formula	space group	case	theory	remark	result
gas-phase reaction Ge(tBu)Cl3 → GeHCl3 + Me2C=CH2	-	-	transition-state theory on CCSD(T)//PBE0-D3(BJ)	not checked against measurements	log10 of the high-pressure rate constant in s⁻¹ (200 °C) -27.4; log10 of the high-pressure rate constant in s⁻¹ (300 °C) -20.2; log10 of the high-pressure rate constant in s⁻¹ (400 °C) -15.2
NiAl	Pm3̄m, cubic	Ge diffusing by the vacancy mechanism, on Ni's site, paired with a vacancy of Ni	r2SCAN meta-GGA	-	Bader charge of Ge (in the lowest state) -1.58 e; magnetic moment of Ge (in the lowest state) 0.0 μB; relaxation volume (in the lowest state) 4.3 Å³; shortest Ge-Al distance (in the lowest state) 2.56 Å; shortest Ge-Ni distance (in the lowest state) 2.75 Å
aqueous-phase conversion of [Ru(OH)₃(H₂O)₃]⁺ to [Ru(OH)₄(H₂O)₂] with release of H⁺	-	-	ωB97M-V/C-PCM//B3LYP-D4 with no outer waters and a literature proton hydration energy	the same calculation in ωB97M-V/SMD missed its lab check	pKa at 25 °C -1.4
diamond cubic Si	Fd-3m	interstitial Ge, charge +1, spin 1/2, about C3v symmetry, nucleus: Si with 4 Si at 2.35 to 2.38 Å, 5.09 Å from the atom with the most spin	HSE06 hybrid DFT	this charge is never the stable one; probably depends on the cell's size	net spin on the atom (in its Voronoi cell) 0.032 electrons; net s spin on the atom (in its PAW sphere) 0.003 electrons; net p spin on the atom (in its PAW sphere) 0.011 electrons